First-principles data

According to PET-OMat-S (machine-learned potential), ordered Zn0.5Cd0.5Cr2S4 [F-43m] has a mixing enthalpy with respect to Fd-3m ZnCr2S4 and Fd-3m CdCr2S4 of 6.865 meV per atom.